O vacancy near the amorphous Al2O3/amorphous SiO2 interface (5.9 Å into the amorphous SiO2 from interface 2, at a site bonded to 2 Si) was studied in HISS (remark: one site in one model; shallow levels aren't counted), where its stable charge with the Fermi level at the VBM of amorphous Al2O3 equals 2 e and its stable charge with the Fermi level at the CBM of amorphous Al2O3 equals 0.00 e.